First-principles data

amorphous-phase InGaZnO4, Zn atom (bonded to 4 O; 3.07 Å from the defect) at interstitial H (charge -1; as a hydroxyl; nearest metals Ga at 2.4 Å, Ga at 2.4 Å, Zn at 2.6 Å, Zn at 3.1 Å and Zn at 3.1 Å) | HSE06 on r2SCAN geometries (remark: such values missed their lab check; a learned potential made the glass; metals trap two of the electrons, and in HSE06 such forms are almost never as stable as charge +1; includes a lasting rearrangement of the glass) | quadrupole coupling C_Q of ⁶⁷Zn: 33.6 MHz
amorphous In-Zn oxide (In:Zn = 1:3), Zn atom (bonded to 4 O at 1.91 to 2.05 Å), defect-free, quenched sample 2 | LAK on r2SCAN geometries (remark: such values missed their lab check; a learned potential made the glass) | quadrupole coupling C_Q of ⁶⁷Zn: -19.5 MHz